First-principles data

With r²SCAN, we obtain for an O atom (of a hydroxyl; neighbours In at 2.08 Å (which has 5 O), In at 2.10 Å (6 O); H at 1.013 Å; 1.01 Å from the defect) at interstitial H (charge -1; as a hydroxyl; nearest metals In at 2.6 Å, In at 2.7 Å, In at 2.8 Å, In at 2.8 Å and Zn at 3.1 Å) in amorphous In-Ga-Zn oxide (In:Ga:Zn = 4:2:3) (remark: not checked against measurements; a learned potential made the glass; it may ionize in a larger cell; metals trap two of the electrons, and in HSE06 such forms are almost never as stable as charge +1; includes a lasting rearrangement of the glass; without the cell's charged background, about 0.2 eV higher per unit of positive charge; with the core hole its sign may differ) an initial-state O 1s binding-energy shift (relative to its element's mean in the defect-free film) of 0.12 eV and an initial-state O 1s binding-energy shift (relative to the same atom without the defect) of 0.30 eV.